DFT results

Within HSE12s, a sheet of Mn2SSe2 (two layers, parallel, Se over S) is found to have a net magnetization of 1.60 μB/atom.